Simulation summary

When the band of the O-H stretch of OH bonded to Ga (one mode per cell) at the reacting site after the step O-HfCl3* + H2O → O-HfCl2(OH)* + HCl (earlier: HfCl4 binds at O-H and loses Cl as HCl) on amorphous InGaZnO4 with 6.9 OH per nm² (1.2 nm² cell) is calculated with r²SCAN+rVV10 (remark: not checked against measurements; one small patch, and a learned potential made the glass; other bonds also changed, which the equation doesn't show; the product may have lower forms), the infrared intensity (per cell, field normal to the surface) is 5.4 km/mol.
We ran DD-RSH-CAM on a nitrogen atom occupying an oxygen lattice site in zircon-type hafnium(IV) silicate (remark: this method missed its lab check) and found that its transition level above valence band (+4/0) is 2.60 eV, its transition level below conduction band (+4/0) is 6.29 eV, its transition level above valence band (0/-1) is 3.80 eV and its transition level below conduction band (0/-1) is 5.09 eV.
When the splitting of surface-bound SiHCl3 into adsorbed SiCl3 and one hydrogen adatom on the silicon-terminated (112) face of tetragonal MoSi2 precovered with 19.4 molybdenum atoms per square nanometer (slab area 1.24 × 10⁻¹⁴ cm² per cell) is calculated with optB88-vdW//rev-vdW-DF2 (remark: the same calculation in rev-vdW-DF2 missed its lab check on clean surfaces' barriers; the path may rise further; only an estimate, as no saddle converged; further bonds break past the saddle), the energy of the transition state relative to the gas-phase reactant is -0.92 eV.
When AlN (P63mc) with As on 2.78% of the N sites (1.3×10²¹ cm⁻³) (periodic array of neutral dopants, at the undoped r2SCAN lattice, no spin-orbit coupling) is calculated with TASK on r²SCAN geometries (remark: not checked against measurements; the valence band edge is ill-defined), the calculated mean energy of the impurity band in the gap (above the valence band edge) is 0.84 eV, the calculated bottom of the impurity band in the gap (above the valence band edge) is 0.53 eV, the calculated top of the impurity band in the gap (above the valence band edge) is 1.13 eV, the filling of the impurity band in the gap is 100 %, the share on As of the impurity band in the gap is 39 % and the share on As's neighbors of the impurity band in the gap is 13 %.
We ran r2SCAN on vacancy-mediated migration of cadmium in Cu (copper) in Fm-3m (substitutional on the Cu site, paired with V_Cu) (remark: not checked against measurements) and found that its migration barrier (in all three dimensions) is 0.82 eV, its top of the highest hop in which the guest moves (above the lowest guest-vacancy pair) is 0.44 eV and its solute-vacancy binding energy (positive if they attract) is 0.26 eV.
When interstitial Pt in luzonite Ga3AlAs4 in P-43m (an ordered alloy) is calculated with HSE06 (remark: a lower state may be missing; this method missed its lab check on levels), the zero phonon line (electron capture at charge +1) is 1.44 eV, the relaxation energy (electron capture at charge +1) is 0.20 eV, the mean phonon energy (electron capture at charge +1) is 23 meV, the lower bound on the Huang Rhys factor (electron capture at charge +1) is 8.4, the classical barrier to nonradiative capture (electron capture at charge +1) is 1.98 eV and the emission peak if radiative (electron capture at charge +1) is 1.24 eV.
When an extra Pt atom in amorphous TaN (relaxed from the largest voids, mean over sites) is calculated with r2SCAN (remark: this method missed its lab check; a learned potential made the glass; other atoms move most in some hops; an estimate, as the glass settled further at some sites; single hops understate the barrier to diffusion), the solution energy at the easiest hop's saddle (against bulk Pt) is 2.60 eV.
When gaseous Ir(SiH3)(CO)4 (name: tetracarbonyl(silyl)iridium) is calculated with binary-encounter-Bethe (BEB) theory on G0W0 levels//ωB97X-D3(BJ) (remark: not checked against measurements), the total electron-impact ionization cross section at 10 eV is 0.221 Å², the total electron-impact ionization cross section at 12 eV is 1.10 Å², the total electron-impact ionization cross section at 15 eV is 3.08 Å², the total electron-impact ionization cross section at 20 eV is 7.21 Å², the total electron-impact ionization cross section at 30 eV is 14.2 Å² and the total electron-impact ionization cross section at 50 eV is 20.2 Å².
We ran binary-encounter-Bethe (BEB) theory on G0W0 levels//ωB97X-D3(BJ) on gaseous Mo(CO)4(py) (name: tetracarbonyl(pyridine)molybdenum) (remark: not checked against measurements) and found that its total electron-impact ionization cross section at 50 eV is 30.0 Å², its total electron-impact ionization cross section at 70 eV is 32.2 Å², its total electron-impact ionization cross section at 100 eV is 31.9 Å², its total electron-impact ionization cross section at 200 eV is 26.0 Å², its total electron-impact ionization cross section at 500 eV is 15.7 Å² and its total electron-impact ionization cross section at 1000 eV is 9.60 Å².
We ran RPBE//rev-vdW-DF2 on the Co(CO)4 adsorbate on the Al/Co-terminated CoAl(110) slab with a pre-existing Co adlayer of 17.6 atoms nm⁻² (slab area 0.91 × 10⁻¹⁴ cm² per cell) (remark: the same calculation in rev-vdW-DF2 missed its lab check on clean surfaces; may include the slab's own magnetism; an adsorbed state may be short-lived; it may split as it lands) and found that its adsorption energy (negative if bound) is -2.06 eV.
We ran HSE06 on r²SCAN geometries on a Ga atom (bonded to 5 O; 3.68 Å from the defect) at an O vacancy (charge 0; the missing O was bonded to 2 In and 1 Ga; nearest metals In at 1.5 Å, In at 1.8 Å, Ga at 2.2 Å, In at 3.6 Å and Ga at 3.7 Å) in a-In–Ga–Zn–O with cation ratio In:Ga:Zn = 3:2:1 (remark: such values missed their lab check; a learned potential made the glass; the structure isn't a minimum in HSE06) and found that its quadrupole coupling C_Q of ⁷¹Ga is 18.3 MHz.
When a silicon atom occupying a zirconium lattice site neighboring a strontium atom occupying a zirconium lattice site in monoclinic zirconium(IV) oxide in P21/c (charge -1, spin 1/2, about C1 symmetry, nucleus: Si with 4 O at 1.62 to 1.69 Å, part of the defect, 3.07 Å from the atom with the most spin) is calculated with r²SCAN on HSE06 geometries (remark: this charge is never the stable one; the isotropic part lacks core polarization), the isotropic ²⁹Si hyperfine coupling a is 12.9 MHz and the axial ²⁹Si hyperfine coupling b (A∥ = a + 2b) is -0.43 MHz.
When a nitrogen atom occupying an oxygen lattice site in zircon (ZrSiO4) (overall spin moment 1 μB when the defect charge is +2, 0 μB when it is +1, metastable arrangement when it is +2) is calculated with r2SCAN (remark: one charge is never the lowest (negative U); the same atoms are lower as another defect; the spin is unsure; from an extrapolated curve; such barriers missed their lab check, and real ones can be far lower), the classical capture barrier from the configuration-coordinate curves (hole capture at charge +1) is 0.19 eV and the Marcus capture barrier (hole capture at charge +1) is 0.20 eV.
When the band of the in-plane vibration of H bonded to three Mo (the highest in wavenumber of 3 such; one mode per cell) at the reacting site after the step SiH3* → SiH2* + H* (earlier: SiH4 dissociates at its bond to H) on bare Mo(110) (1.1 nm² cell) is calculated with PBEsol (remark: not checked against measurements; the product may have lower forms), the infrared intensity (per cell, field normal to the surface) is 0.1 km/mol.
When a substitutional silicon dopant neighboring the carbon self-interstitial in cubic diamond (carbon) (charge +1, C1 but nearly Cs symmetry, local vibrational mode: the 2nd highest of 3) is calculated with HSE06 at r²SCAN's lattice, the harmonic wavenumber is 1648 cm-1.
We ran r²SCAN+rVV10 on a neutral B atom on C's site in H-covered 3C-SiC(001)-2×1 (1.52 nm² cell) (remark: a carrier lies partly on the slab's underside) and found that its mean length of the B atom's bonds to the host (in the second atomic layer) is 1.98 Å, its mean length of the B atom's bonds to the host (in the fourth atomic layer (between the dimer rows)) is 1.96 Å, its mean length of the B atom's bonds to the host (in the fourth atomic layer (under a dimer row)) is 1.92 Å, its mean length of the B atom's bonds to the host (in the sixth atomic layer) is 1.94 Å and its mean length of the B atom's bonds to the host (in the eighth atomic layer) is 1.93 Å.